DFT results

PBEsol run on brownmillerite-type Sr2In2O5, +2.4% biaxial strain in the (100) plane, other dimensions held (remark: without LO-TO splitting) finished: highest optical phonon frequency at Γ = 609 cm^-1